La2ZnO4 (space group Cmce) by DFT-r2SCAN => ΔE_f -3.05 eV/atom